non-crystalline InGaZnO₄ formed by cooling at 3 kelvin per picosecond, Zn atom (neighbours O at 1.85, 1.87 and 2.00 Å; nearest metal Ga at 3.04 Å; 2.22 Å from the defect) at an O vacancy (charge +2; the missing O was bonded to 1 In, 1 Ga and 2 Zn; nearest metals Zn at 2.2 Å, In at 2.5 Å, Ga at 2.7 Å, Zn at 3.0 Å and In at 3.5 Å)
functional: HSE06 on r2SCAN geometries
remark: such values missed their lab check; a learned potential made the glass; includes a lasting rearrangement of the glass
quadrupole coupling C_Q of ⁶⁷Zn: 51.3 MHz
field-gradient asymmetry η: 0.64